Calculated properties

Formula  Symmetry  Functional  Result
manganese gold protactinium oxide MnAuPaO6  #102  r2SCAN+U shifted to the HSE06 gap  direct absorption onset at α = 10 μm⁻¹ 1.38 eV
Ge3S4Sr  #6  r²SCAN  vibrational Helmholtz energy A_vib at 200 K 8 meV atom⁻¹
Co-Al compound Co14Al  #136  r2SCAN with spin–orbit coupling  magnetocrystalline anisotropy coefficient -1.01 MJ/m³; magneto-crystalline anisotropy energy E_MCA -0.075 meV per magnetic atom
potassium gold bromide K2AuBr7  #139  r2SCAN+rVV10  Au-site Vzz 5.47 ×10²¹ V/m²; Au quadrupolar asymmetry parameter ηQ 0.00